Simulation summary

With HSE06, we obtain for C on O's site next to Ga on Al's site in α-Al2O3 [R-3c] (charge 0, spin 1, about C1 symmetry) (remark: such values missed their lab check; not corrected for spin contamination; values under 150 MHz may be the supercell's) a ZFS parameter D (spin-spin only) of 21035 MHz and an absolute value of the rhombic ZFS parameter E (spin-spin part) of 148 MHz.